First-principles data

CoGa₅Lu [P4/mmm] was studied in r2SCAN meta-GGA, where its net magnetic moment μ equals 0.00 μ_B/atom.
RbF [P63/mmc] was studied in r2SCAN meta-GGA, where its net magnetic moment μ equals 0.00 μ_B/atom.
Within r2SCAN+rVV10, BiCl [C2/m] is found to have a net magnetic moment μ of 0.00 μ_B/atom.
Na₂O₂ [Immm] was studied in r2SCAN+rVV10, where its net magnetic moment μ equals 0.00 μ_B/atom.
Within r2SCAN meta-GGA, CdPt₃ [Pm-3m] is found to have a net magnetic moment μ of 0.00 μ_B/atom.
Within r2SCAN meta-GGA, CuAuBe2 [Fm-3m] is found to have a net magnetic moment μ of 0.00 μ_B/atom.
Within r2SCAN meta-GGA, Lu₂NiPd [Fm-3m] is found to have a net magnetic moment μ of 0.00 μ_B/atom.
Sr2Pt [R-3m] was studied in r2SCAN+rVV10, where its net magnetic moment μ equals 0.00 μ_B/atom.
YZrNbN3 [P3m1] was studied in r2SCAN+rVV10, where its net magnetic moment μ equals 0.00 μ_B/atom.
Within r2SCAN meta-GGA, BaP₄Rh₆ [P-6m2] is found to have a net magnetic moment μ of 0.00 μ_B/atom.
As₂Ba₂Cd [Cmc2₁] was studied in r2SCAN meta-GGA, where its net magnetic moment μ equals 0.00 μ_B/atom.
MAX-phase GaNTi₂ was studied in r2SCAN meta-GGA, where its net magnetic moment μ equals 0.00 μ_B/atom.
SnO [Cmce] was studied in r2SCAN+rVV10, where its net magnetic moment μ equals 0.00 μ_B/atom.
Within r2SCAN meta-GGA, C₂FeHf [Amm2] is found to have a net magnetic moment μ of 0.00 μ_B/atom.
NaTaMoO6 [Cm] was studied in r2SCAN+rVV10, where its net magnetic moment μ equals 0.00 μ_B/atom.
CI4 [I-42m] was studied in r2SCAN+D4, where its net magnetic moment μ equals 0.00 μ_B/atom.
Within r2SCAN+rVV10, bismutohauchecornite (Bi₂Ni₉S₈) (remark: the magnetic order is undecided) is found to have a net magnetic moment μ of 0.00 μ_B/atom.
Within r2SCAN meta-GGA, AlCsSe₂ [C2/c] is found to have a net magnetic moment μ of 0.00 μ_B/atom.
Within r2SCAN meta-GGA, As₂Ba₂Hg [Pmmn] is found to have a net magnetic moment μ of 0.00 μ_B/atom.
ThSbTe [P4/nmm] was studied in vdW-DF-cx, where its net magnetic moment μ equals 0.00 μ_B/atom.
Within r2SCAN+rVV10, Se₄Th₂Y [C2/m] is found to have a net magnetic moment μ of 0.00 μ_B/atom.
Within r2SCAN+rVV10, orthorhombic Sb₂Se₃ [Pnma] is found to have a net magnetic moment μ of 0.00 μ_B/atom.
Within r2SCAN+rVV10, InNa₂Pb [P4/mmm] is found to have a net magnetic moment μ of 0.00 μ_B/atom.
Within HSE06+D3, Ba2InSbSe5 [Cmc21] is found to have a net magnetic moment μ of 0.00 μ_B/atom.